Within r²SCAN+rVV10, Sn substituting for Al (site 1 of 2) in Ga2Al3N5 in I-4m2 (1 in 15) is found to have a substitutional energy of 5.62 eV.

An antimony substitutional on selenium (next to 1 Ta and 2 W) in a sheet of TaWS2Se2 (sublattice concentration 1/12) was studied in HSE06 (remark: doubtful: it includes the strain energy of another functional's geometry), where its substitutional energy equals 1.95 eV.

Within PBEsol, a boron substitutional on germanium in SrCu2GeSe4 in Ama2 (sublattice concentration 1/4) is found to have a substitutional energy of 0.83 eV.

A chlorine substitutional on sulfur in B1 yttrium monosulfide (sublattice concentration 1/16) was studied in PET-OMat-S (machine-learned potential), where its substitutional energy equals 1.39 eV.

A lead substitutional on bismuth in Sc4BiTe3 in I4/mmm (sublattice concentration 1/4) was studied in PET-OMat-S (machine-learned potential), where its substitutional energy equals 0.28 eV.

Within HSE06, F substituting for B in AlB2 in P6/mmm (1 in 36) (remark: doubtful) is found to have a substitutional energy of 1.54 eV.

Within HSE06, a niobium substitutional on tantalum in a sheet of tantalum ditelluride (sublattice concentration 1/12) (remark: doubtful: the cells may differ in a second way, such as a distortion that only some of them made, so their differences needn't come from the stated change) is found to have a substitutional energy of -0.92 eV.

A gallium substitutional on zinc (site 1 of 2) in Cd2Zn3Se5 in I-4m2 (sublattice concentration 1/9) was studied in HSE06 (remark: doubtful: it includes the strain energy of another functional's geometry), where its substitutional energy equals 1.62 eV.

Within SevenNet-l3i5 (machine-learned potential), a titanium substitutional on antimony in a sheet of SbBO3 (sublattice concentration 1/6) is found to have a substitutional energy of -3.53 eV.

Within PET-OMAD-S (machine-learned potential), a gallium substitutional on aluminum (next to 6 Al, 2 Pt and 6 Ru) in Ru3PtAl4 in Pmmm (sublattice concentration 1/16) is found to have a substitutional energy of 0.70 eV.

Within PBEsol, Sn substituting for Zn in AuCu3Zn4 in P4/mmm (1 in 16) is found to have a substitutional energy of 0.81 eV.

A cadmium substitutional on indium in D019 Ti3In in P63/mmc (sublattice concentration 1/6) was studied in r²SCAN+SOC, where its substitutional energy equals 0.96 eV.

An aluminum substitutional on silicon (next to 4 Ni and 6 V) in VNiSi in P3m1 (sublattice concentration 1/12) was studied in r2SCAN (remark: doubtful), where its substitutional energy equals 0.52 eV.

Within LDA, a lead substitutional on indium (site 1 of 5) in In5Ga3Te2Se6 in P1 (sublattice concentration 1/10) (remark: doubtful: it includes the strain energy of another functional's geometry) is found to have a substitutional energy of 1.24 eV.

Br substituting for Cl (next to 2 Cd and 2 Sr) in SrPbCdO2Cl2 in Cm (1 in 8) was studied in PBEsol, where its substitutional energy equals 0.29 eV.

An indium substitutional on iron in LiSr2Fe2N3 in C2/c (sublattice concentration 1/8) was studied in PET-OMat-S (machine-learned potential), where its substitutional energy equals 2.35 eV.

An arsenic substitutional on germanium in zinc metagermanate ilmenite (sublattice concentration 1/8) was studied in r2SCAN, where its substitutional energy equals 3.36 eV.

Within mBEEF, Pb substituting for In (site 5 of 7) in In7P6Sb in Cm (1 in 21) (remark: doubtful: it includes the strain energy of another functional's geometry) is found to have a substitutional energy of 1.26 eV.

A sulfur substitutional on selenium in a sheet of HgTeSe2 (sublattice concentration 1/24) was studied in HSE06, where its substitutional energy equals 0.15 eV.

Within r2SCAN, a nitrogen substitutional on sulfur (site 2 of 3) in Cd2STe in P3m1 (sublattice concentration 1/9) is found to have a substitutional energy of 3.79 eV.

Within r²SCAN+D3(BJ), a ruthenium substitutional on iron (10-fold site) in Fe2Te in P-3m1 (sublattice concentration 1/16) is found to have a substitutional energy of 0.38 eV.

Within PBEsol, an antimony substitutional on arsenic (site 4 of 4) in Al7P3As4 in P1 (sublattice concentration 1/8) is found to have a substitutional energy of 0.87 eV.

A phosphorus substitutional on carbon (site 1 of 2) in Hf5C4O in C2/m (sublattice concentration 1/12) was studied in PBEsol, where its substitutional energy equals 1.06 eV.

A palladium substitutional on silver (14-fold site) in LaAg8Cu4 in C2/m (sublattice concentration 1/16) was studied in vdW-DF-C09 (remark: doubtful: it includes the strain energy of another functional's geometry), where its substitutional energy equals -0.58 eV.